Q: What does r2SCAN give for Sc2HfO5 (Cmcm, #63)?
A: The total (electronic + ionic) dielectric constant is 12.8.

Task: estimate the r2SCAN+U result for Sr3PbMn4O10 (Pmn21).
Answer: compression modulus 122 GPa

Q: What does r2SCAN give for TcBe3 (P63/mmc, #194)?
A: The total magnetic moment per atom is 0.10 μB per atom.

Q: What does r2SCAN give for RhSnSb(331) (F-43m, #216)?
A: The surface energy γ is 0.63 J/m^2.